- NiPdSb [F-43m]: LDA mean atomic volume 16.3 Å3/atom